First-principles data

formula  space group  method  remark  result
Zr2Mn5Sn3  #31  DFT (r2SCAN)  -  largest atomic moment 3.77 μB; magnetisation 0.00 T; size of the spin polarisation at Fermi level 0.00 %; lead of parallel spins over the best other order -80 meV per magnetic atom
ZrRu2O6  #60  DFT (r2SCAN)  -  largest atomic moment 0.90 μB; magnetisation 0.00 T; lead of parallel spins over the best other order -95 meV per magnetic atom
NiMoO3  P6322  r2SCAN+U  -  largest atomic moment 1.62 μB; magnetisation 0.00 T; size of the spin polarisation at Fermi level 100 %; lead of parallel spins over the best other order -45 meV per magnetic atom
CuCoCr2Te6  #115  r2SCAN+rVV10  the magnetic order is undecided  largest atomic moment 3.05 μB; magnetisation 0.26 T; size of the spin polarisation at Fermi level 14 %; lead of parallel spins over the best other order 0.0 meV per magnetic atom
Ti2MnCo  Fm-3m  DFT (r2SCAN)  -  largest atomic moment 0.81 μB; magnetisation 0.00 T; size of the spin polarisation at Fermi level 0.00 %; lead of parallel spins over the best other order -21 meV per magnetic atom
NbRuWTe6  #8  r2SCAN+rVV10  -  largest atomic moment 0.41 μB; magnetisation 0.00 T; lead of parallel spins over the best other order -33 meV per magnetic atom
Ba2CoCu2N2  #64  DFT (PBEsol)  -  largest atomic moment 1.20 μB; magnetisation 0.10 T; size of the spin polarisation at Fermi level 56 %; lead of parallel spins over the best other order 13 meV per magnetic atom
CaFeScO4  Pnma  r2SCAN+U  -  largest atomic moment 3.98 μB; magnetisation 0.00 T; lead of parallel spins over the best other order -1 meV per magnetic atom
CrNb2N3  #189  DFT (r2SCAN)  -  largest atomic moment 1.71 μB; magnetisation 0.00 T; size of the spin polarisation at Fermi level 0.00 %; lead of parallel spins over the best other order -57 meV per magnetic atom
CrVWO6  #113  r2SCAN+U  -  largest atomic moment 2.41 μB; magnetisation 0.12 T; lead of parallel spins over the best other order -8 meV per magnetic atom
Mg8VO9  P-3m1  DFT (r2SCAN)  -  largest atomic moment 2.09 μB; magnetisation 0.00 T; lead of parallel spins over the best other order -375 meV per magnetic atom
Ba2BiCoO5  #14  r2SCAN+U  -  largest atomic moment 2.40 μB; magnetisation 0.00 T; lead of parallel spins over the best other order -65.5 meV per magnetic atom
CrVF8  #4  r2SCAN+U+rVV10  -  largest atomic moment 2.37 μB; magnetisation 0.00 T; lead of parallel spins over the best other order -5 meV per magnetic atom
Na2IrO4  #61  hybrid DFT (HSE06)  the magnetic order is undecided  largest atomic moment 1.02 μB; magnetisation 0.00 T; lead of parallel spins over the best other order 1 meV per magnetic atom
ScOsO4  #113  DFT (r2SCAN)  -  largest atomic moment 1.16 μB; magnetisation 0.00 T; lead of parallel spins over the best other order -260 meV per magnetic atom
Cr2SiSe5  P-1  r2SCAN+rVV10  the magnetic order is undecided  largest atomic moment 3.02 μB; magnetisation 0.38 T; lead of parallel spins over the best other order 0.0 meV per magnetic atom
Fe2Pt3Si  C2/m  DFT (r2SCAN)  the magnetic order is undecided  largest atomic moment 3.16 μB; magnetisation 0.94 T; size of the spin polarisation at Fermi level 32 %
Cr6Pt  #12  DFT (r2SCAN)  -  largest atomic moment 3.06 μB; magnetisation 0.00 T; size of the spin polarisation at Fermi level 0.00 %
ScTi3CoPd11  Amm2  DFT (r2SCAN)  the magnetic order is undecided  largest atomic moment 1.84 μB; magnetisation 0.07 T; size of the spin polarisation at Fermi level 60 %; lead of parallel spins over the best other order 2 meV per magnetic atom
AgCuSF6  #4  r2SCAN+rVV10  -  largest atomic moment 0.73 μB; magnetisation 0.00 T; lead of parallel spins over the best other order -55 meV per magnetic atom
AlRuVO5  P21/c  r2SCAN+U  -  largest atomic moment 0.79 μB; magnetisation 0.00 T; size of the spin polarisation at Fermi level 100 %
CaIr2O5  #2  DFT (r2SCAN)  -  largest atomic moment 0.42 μB; magnetisation 0.00 T; lead of parallel spins over the best other order -11.3 meV per magnetic atom
CoIr2S5  Pmn21  r2SCAN+rVV10  -  largest atomic moment 2.03 μB; magnetisation 0.00 T; size of the spin polarisation at Fermi level 0.00 %
Cr3C2  #63  DFT (r2SCAN)  -  largest atomic moment 1.16 μB; magnetisation 0.00 T; size of the spin polarisation at Fermi level 0.00 %; lead of parallel spins over the best other order -62.1 meV per magnetic atom
Ta2VMnFe2Sb3  #156  DFT (r2SCAN)  the magnetic order is undecided  largest atomic moment 2.67 μB; magnetisation 0.07 T; size of the spin polarisation at Fermi level 100 %
VMn3Co8Si4  #221  DFT (r2SCAN)  -  largest atomic moment 3.22 μB; magnetisation 1.19 T; size of the spin polarisation at Fermi level 100 %; lead of parallel spins over the best other order 119 meV per magnetic atom
Lu2Co15Ru2  R-3m  DFT (r2SCAN)  -  largest atomic moment 1.92 μB; magnetisation 1.36 T; size of the spin polarisation at Fermi level 50 %; lead of parallel spins over the best other order 173 meV per magnetic atom
BaTi5Al3  #14  DFT (r2SCAN)  -  largest atomic moment 0.52 μB; magnetisation 0.01 T; size of the spin polarisation at Fermi level 0.00 %
SmMoMnGe2  #129  DFT (r2SCAN)  4f moments left out  largest atomic moment 3.58 μB; magnetisation 0.00 T; size of the spin polarisation at Fermi level 0.00 %; lead of parallel spins over the best other order -123 meV per magnetic atom
Co5Pd3  #123  DFT (r2SCAN)  -  largest atomic moment 2.13 μB; magnetisation 1.25 T; size of the spin polarisation at Fermi level 62 %; lead of parallel spins over the best other order 35 meV per magnetic atom
LiO2  #166  r2SCAN+rVV10  the magnetic order is undecided  largest atomic moment 0.33 μB; magnetisation 0.00 T; size of the spin polarisation at Fermi level 0.00 %; lead of parallel spins over the best other order -3 meV per magnetic atom
Co7Si  Fm-3m  DFT (r2SCAN)  -  largest atomic moment 1.89 μB; magnetisation 1.55 T; size of the spin polarisation at Fermi level 33 %; lead of parallel spins over the best other order 104 meV per magnetic atom